DFT results

ScZn$_{2}$ (11$\bar{2}$2) surface in P6$_{3}$/mmc; r2SCAN meta-GGA; work function 3.8 eV
Mn$_{4}$Si$_{3}$ in R$\bar{3}$, spin-restricted; r2SCAN meta-GGA; formation energy -0.1 eV per atom